Computed values

[r2SCAN+rVV10, against HSE06's band edges] α-As4S4, substitutional Ta impurity at the S site: donor transition level below the conduction band minimum = 1.90 eV, acceptor level above the VBM = 0.83 eV, deepest defect level measured from the nearest band edge = 0.83 eV
[r2SCAN, against HSE06's band edges] YScO3 [Ibca], interstitial S: donor transition level below the conduction band minimum = 3.27 eV, acceptor level above the VBM = 2.61 eV, deepest defect level measured from the nearest band edge = 2.61 eV
[r2SCAN+rVV10, against HSE06's band edges] Rb2US4 [I4/mmm], interstitial Ag: donor transition level below the conduction band minimum = 0.18 eV, deepest defect level measured from the nearest band edge = 0.18 eV
[r2SCAN, against HSE06's band edges] Ag3PS4 [#31], substitutional Pt impurity at the Ag site: donor transition level below the conduction band minimum = 1.53 eV, acceptor level above the VBM = 1.21 eV, deepest defect level measured from the nearest band edge = 1.03 eV, defect-related photoluminescence (PL) peak energy = 0.83 eV, classical energy barrier to non-radiative capture at the defect = 0.45 eV
[r2SCAN+rVV10, against HSE06's band edges] Al4Sb3As [#215], substitutional Pd impurity at the Al site: donor transition level below the conduction band minimum = 1.02 eV, acceptor level above the VBM = 0.70 eV, deepest defect level measured from the nearest band edge = 0.70 eV
[r2SCAN, against HSE06's band edges] BaAl4O7 [Pnma], interstitial Mg: donor transition level below the conduction band minimum = 0.21 eV, deepest defect level measured from the nearest band edge = 1.13 eV
[a hydrogen-like model (on r2SCAN's band mass)] Hg3CdSe4 [#31], interstitial Ag atom (remark: a hydrogen-like estimate): donor transition level below the conduction band minimum = 0.00 eV, deepest defect level measured from the nearest band edge = 0.00 eV
[r2SCAN+rVV10, against HSE06's band edges] AgMg2AlTe4 [#121], Mg antisite on the Al site: donor transition level below the conduction band minimum = 2.50 eV, acceptor level above the VBM = 0.18 eV, deepest defect level measured from the nearest band edge = 0.18 eV
[r2SCAN, against HSE06's band edges] Sr2Hf3O8 [C2/m], interstitial Cu: donor transition level below the conduction band minimum = 1.08 eV, deepest defect level measured from the nearest band edge = 1.87 eV, acceptor level above the VBM = 4.87 eV
[r2SCAN, against HSE06's band edges] BaTi4O9 [#59], interstitial As atom: donor transition level below the conduction band minimum = 0.84 eV, acceptor level above the VBM = 3.59 eV, deepest defect level measured from the nearest band edge = 2.13 eV
[r2SCAN, against HSE06's band edges] beta-AlF3, interstitial Co atom: donor transition level below the conduction band minimum = 3.06 eV, acceptor level above the VBM = 9.62 eV, deepest defect level measured from the nearest band edge = 4.02 eV
[r2SCAN, against HSE06's band edges] orthorhombic Y2TiO5 [Pnma], interstitial Co: donor transition level below the conduction band minimum = 1.10 eV, acceptor level above the VBM = 4.41 eV, deepest defect level measured from the nearest band edge = 2.54 eV
[a hydrogen-like model (on r2SCAN's band mass)] Ga4GeSb2Se [#121], interstitial Ag atom (remark: a hydrogen-like estimate): donor transition level below the conduction band minimum = 0.00 eV, deepest defect level measured from the nearest band edge = 0.00 eV
[r2SCAN+rVV10, against HSE06's band edges] cinnabar (HgS) [P3221], Sb on S's site: donor transition level below the conduction band minimum = 1.38 eV, acceptor level above the VBM = 1.10 eV, deepest defect level measured from the nearest band edge = 1.10 eV, defect-related photoluminescence (PL) peak energy = 0.74 eV, classical energy barrier to non-radiative capture at the defect = 0.38 eV
[r2SCAN, against HSE06's band edges] Y2MoO6 [#15], interstitial Cu atom: donor transition level below the conduction band minimum = 0.75 eV, acceptor level above the VBM = 3.23 eV, deepest defect level measured from the nearest band edge = 1.65 eV
[r2SCAN, against HSE06's band edges] In6MoO12 [#148], substitutional Ni impurity at the In site: donor transition level below the conduction band minimum = 2.36 eV, acceptor level above the VBM = 2.08 eV, deepest defect level measured from the nearest band edge = 1.59 eV
[r2SCAN+rVV10, against HSE06's band edges] V2O5 [#62], substitutional Mo impurity at the vanadium site: donor transition level below the conduction band minimum = 0.89 eV, deepest defect level measured from the nearest band edge = 0.89 eV
[a hydrogen-like model (on r2SCAN's band mass)] zinc-blende ZnSe [F-43m], interstitial Mg (remark: a hydrogen-like estimate): donor transition level below the conduction band minimum = 0.02 eV, deepest defect level measured from the nearest band edge = 0.08 eV
[r2SCAN, against HSE06's band edges] rutile SnO2 [#136], substitutional Cr impurity at the Sn site: donor transition level below the conduction band minimum = 1.68 eV, acceptor level above the VBM = 2.20 eV, deepest defect level measured from the nearest band edge = 1.15 eV
[r2SCAN, against HSE06's band edges] Pb4TiO6 [Cc], Tl on Pb's site: donor transition level below the conduction band minimum = 2.11 eV, deepest defect level measured from the nearest band edge = 1.20 eV, acceptor level above the VBM = 1.20 eV, classical energy barrier to non-radiative capture at the defect = 0.39 eV, acceptor-related emission peak energy = 1.26 eV
[a hydrogen-like model (on r2SCAN's band mass)] Lu3Ga5O12 [#230], Ga self-interstitial (remark: a hydrogen-like estimate): donor transition level below the conduction band minimum = 0.03 eV
[r2SCAN, against HSE06's band edges] Ba4Ti3O10 [Fmm2], interstitial Se: donor transition level below the conduction band minimum = 2.40 eV, deepest defect level measured from the nearest band edge = 1.44 eV
[r2SCAN, against HSE06's band edges] Cu2BeSnSe4 [#82], interstitial Pd atom: donor transition level below the conduction band minimum = 0.93 eV, deepest defect level measured from the nearest band edge = 0.27 eV
[r2SCAN+rVV10, against HSE06's band edges] anti-Ruddlesden–Popper Ca4Bi2O, interstitial Cu atom: donor transition level below the conduction band minimum = 0.05 eV, acceptor level above the VBM = 1.38 eV, deepest defect level measured from the nearest band edge = 0.05 eV